Simulation summary

When WMoGeSi3 (space group P4mm) (-2% biaxial strain in the (001) plane) is calculated with MACE-MPA-0 (machine-learned potential), the strain energy is 21.37 meV atom⁻¹ and the mean biaxial stress (tension positive) is -12.88 GPa. When MoGeSi (space group I4mm) (biaxially strained by +3% in the (001) plane) is calculated with DFT (PBEsol), the lattice constant a is 3.343 angstrom, the length of lattice vector c is 7.923 angstrom, the D_calc is 7.376 g/cm3, the ⟨d_NN⟩ is 2.605 angstrom, the shortest center-to-vertex distance in the Si coordination polyhedron is 2.588 angstrom and the distance from silicon to the furthest atom in its first coordination sphere is 2.734 angstrom. When the Li-Al compound Li3Al (space group I4/mmm) is calculated with DFT (PBEsol), the DOS near E_F (about ±0.2 eV) is 0.388 states/eV per atom and the Fermi velocity averaged over the Fermi surface is 6.968 10⁵ m/s. We ran PBE+D3(BJ) on AlB3N4 (space group Imm2) and found that its volume per atom is 9.9 Å³/atom. We ran DFT (PBEsol) on manganese iron nickel oxide (MnFeNiO4) (space group Imma) (external pressure of 5 GPa) and found that its volume per atom is 9.6 Å³/atom. When hafnium titanium tungsten nitride (HfTiWN3) (space group P3m1) is calculated with WC, the formation energy from the elements is -1.49 eV per atom. When platinum bismuth antimonide (PtBiSb) (space group R3) (biaxially strained by -1.5% in the (0001) plane) is calculated with LAK, the DOS near E_F (about ±0.4 eV) is 0.205 states/eV per atom. We ran optB88-vdW on ordered WS0.25Se1.5Te0.25 (space group Cm) (biaxially strained by -2.25% in the (100) plane) and found that its theoretical minimum vertical band gap is 1.212 eV.